Formula; System; Functional; Remark; E_(N−1) + E_1 − E_N (adsorbed clusters and isolated adatom) [eV]
Mn_3 on the (101) surface of α-cristobalite SiO₂ bearing 4.9 F atoms per nm²; lowest form found, unreacted with the surface; r2SCAN+rVV10; "this method missed its lab check; rests on an intact structure that is metastable against reacting with the surface"; 1.50